Computed values

- near-interface C_O plus H in an a-HfO2/a-InGaZnO4 stack, 3.1 Å from interface 1 on the amorphous InGaZnO4 side: HISS (remark: one site in one model; one charge is only metastable; the glass itself may hold the carrier; includes a wider rearrangement of the stack; its depth differs with its charge; the same calculation in HSE06 missed its lab check) transition level above valence band of amorphous InGaZnO4 (+2/+1) 3.71 eV
- gaseous Ni(allyl), name: (allyl)nickel: G0W0@ωB97X-D3(BJ)//ωB97X-D3(BJ) (remark: not checked against measurements) binding energy of occupied level 13 (counted from the highest, with levels of like energy grouped) 14.3 eV, binding energy of occupied level 14 (counted from the highest, with levels of like energy grouped) 15.9 eV, binding energy of occupied level 15 (counted from the highest, with levels of like energy grouped) 18.2 eV, binding energy of occupied level 16 (counted from the highest, with levels of like energy grouped) 21.2 eV, binding energy of occupied level 17 (counted from the highest, with levels of like energy grouped) 24.8 eV
- CO* → C* + O* step on the Ni/Si-terminated NiSi(111) surface at a CO precoverage of 8.6 per nm², slab area 1.16 × 10⁻¹⁴ cm² per cell: RPBE//rev-vdW-DF2 (remark: the layer rearranges into a higher form than its reference, and a lower one may exist; the barrier may be far too high, as the path may not begin at the reactant's lowest pose; the surface itself rearranges) activation barrier from the adsorbed reactant 1.58 eV
- amorphous multicomponent oxide with In, Ga and Zn cations in a mole ratio of 5:1:3, O atom (bonded to 1 In, 1 Ga and 1 Zn; 2.64 Å from the defect) at an O vacancy holding one H (charge -1; as H on metal; the missing O was bonded to 4 In; nearest metals In at 1.7 Å, In at 1.8 Å, In at 2.2 Å, In at 2.4 Å and Zn at 3.2 Å): HSE06 on r2SCAN geometries (remark: such values missed their lab check; a learned potential made the glass; it may ionize in a larger cell; metals trap two of the electrons, and in HSE06 such forms are almost never as stable as charge +1; the sign means little, as η is near 1) quadrupole coupling C_Q of ¹⁷O -4.63 MHz
- AlN(0001) with 0.75 F per top-layer Al atom, S atom (bonded to H and C, and to Al of the surface; donating an H bond to F) of intact adsorbed EtSH, adsorbed at an areal density of 1.00/nm²: r2SCAN+rVV10 (remark: the slab has an unscreened polarization field; a bond of the surface opens) bond length S-H 1.36 Å, bond length S-C 1.84 Å, bond length S-Al (to the surface) 2.39 Å, hydrogen-bond length from H to its acceptor (donated to F) 1.86 Å, height above the adsorbate-free surface's top heavy atom 0.6 Å
- surface reaction SiH3CH3_ads → SiH2CH3_ads + H_ads on Ti5Si3(0001), Si/Ti termination: rev-vdW-DF2 (remark: this method missed its lab check; the program warned about an electronic state; it probably has a faster way to split) activation barrier from the adsorbed reactant 0.43 eV, energy of the transition state relative to the gas-phase reactant -2.07 eV
- am-In2O3, 72 In atoms, quenched sample no. 6, free of defects: r²SCAN (remark: not checked against measurements; a learned potential made the glass) standard deviation over atoms of the initial-state In 1s shift 0.27 eV, lowest initial-state In 1s binding-energy shift (relative to their mean) -0.63 eV, highest initial-state In 1s binding-energy shift (relative to their mean) 0.60 eV
- tantalum mononitride [Fm-3m, No. 225]: PBEsol on rescaled r2SCAN geometries (remark: not checked against measurements) bulk ballistic conductance per area at 300 K (along [10-1]) 1.67 ×10¹⁵ S/m²
- low-density a-SiO2, reaction Si-O + H2 → Si-H + H-O of one molecule with one Si-O bond, attack at the Si of one SiO4 unit, 1.61 Å bond taken as typical, leaving O shared by 2 Si with a bridging angle of 146°: transition-state theory on r2SCAN+rVV10 (remark: not checked against measurements; the glass is a bond-switching model; the attacked bond doesn't fully break; no tunnelling or back reaction) log10 of the prefactor in s⁻¹ (including the zero-point term, 900 °C) 10.8
- hafnium mononitride [Fm-3m, No. 225]: r²SCAN (remark: not checked against measurements) bulk ballistic conductance per area at 300 K (along [001]) 1.07 ×10¹⁵ S/m²
- Ga7AlAs8 [F-43m], Bi on Ga's site, an ordered alloy, on the 4a site with 4 As neighbours at a mean 2.46 Å: r2SCAN with HSE06 band edges (remark: spin-orbit coupling matters here, and is left out; a charge may not be stable) transition level above valence band (+2/+1) 0.29 eV, transition level below conduction band (+2/+1) 1.19 eV
- β-Si3N4(0001) with 6.0 NH2 and 6.0 NH per nm², band of the Si-N stretch of NH2 bonded to Si (3 modes per cell) at the reacting site before the step N-H* + Hf(OMe)4 → N-Hf(OMe)3* + MeOH, 1.5 nm² cell: rev-vdW-DF2 mean length of the stretching bonds 1.741 Å